Simulation summary

| Compound | Space group | Case | Theory | Remark | Result | experimental value |
|---|---|---|---|---|---|---|
| Cd$_{3}$SeTe$_{2}$ | P$\bar{3}$m1 | using the Sn$_{3}$SeTe$_{2}$ cell parameters | DFT (PBEsol) | - | density of states within about 0.4 eV of the Fermi level 0.402 states/eV per atom | - |
| LuCoGa$_{5}$ | P4/mmm | - | DFT (r2SCAN) | - | volume 16.4 Å³/atom | - |
| V$_{3}$SnGe$_{5}$ | C2 | - | RPA@r2SCAN | - | formation energy -0.10 eV/atom | - |
| Cu$_{2}$GeSe$_{3}$ (copper germanium selenide) | Cmc2$_{1}$ | ε$_{biax}$ = -0.5% in the (010) plane | DFT (PBEsol) | - | energy relative to the unstrained cell 0.450 meV/atom; mean in-plane stress, positive in tension -0.622 GPa | - |
| Au$_{2}$ZnGeSe$_{4}$ | Pmn2$_{1}$ | - | PET-OMAD-S (machine-learned potential) | without LO-TO splitting | highest zone-center phonon frequency 272 cm-1 | - |
| LuPt$_{2}$Ge$_{2}$ | I4/mmm | - | hybrid DFT (HSE06) | - | computed band gap 0.00 eV | - |
| Sc$_{3}$Ga | Pm$\bar{3}$m | - | DFT (PBEsol) | - | density of states within about 0.2 eV of the Fermi level 1.542 states/eV per atom; mean Fermi velocity 2.033 10⁵ m/s; energy relative to the P63/mmc structure 10.89 meV/atom | - |
| SeO$_{2}$ (selenious anhydride) | P2$_{1}$2$_{1}$2$_{1}$ | - | HSE06+D3 | doubtful | mean electron effective mass 1.24 m_e | - |
| ordered In$_{0.5}$Ga$_{1.5}$NAs | R3m | pressurized to 12 GPa | hybrid DFT (HSE06) | - | computed band gap 0.00 eV | - |
| NbWGe$_{2}$Si$_{2}$ | C2/m | pressurized to 2.5 GPa | hybrid DFT (HSE06) | - | density of states within about 0.2 eV of the Fermi level 0.205 states/eV per atom | - |
| Be2Zn3S3Te2 | R3m | +5.4% shear strain between [0001] and [1-100] | hybrid DFT (HSE06) | - | mean distance to the nearest neighbour 2.298 Å; shortest distance from Be to its first shell of neighbours 2.073 Å; longest distance from Be to its first shell of neighbours 2.417 Å | - |
| Sb$_{2}$S$_{3}$ (diantimony trisulfide) | P2$_{1}$/m | - | r2SCANh | - | onset of strong absorption (10 per μm) 1.926 eV; reflectance at 589 nm 45.86 %; refractive index at 589 nm 5.017; extinction coefficient at 589 nm 0.930; refractive index at 193 nm 1.352; extinction coefficient at 193 nm 2.051 | Sb2S3 (Pnma): refractive index 3.308 (at 1550 nm, crystalline state, ellipsometry) |
| Ge4SeTe3 | Pm | - | r2SCAN+rVV10 | - | volume 26.4 Å³/atom | - |
| CsCl-type PdIn | - | ε$_{biax}$ = -3% in the (111) plane | GW (G₀W₀@PBE) | - | computed band gap 0.00 eV | unstrained PdIn (B2, Pm-3m): band gap 0 eV (a metal, no gap) |
| Fe (elemental iron) | Fm$\bar{3}$m | shear strain of +1.2% between the [001] and [110] directions | DFT (r2SCAN) | doubtful | shear stress -0.925 GPa | - |
| WCoSi | F-43m | - | DFT (r2SCAN) | - | volume 14.0 Å³/atom | - |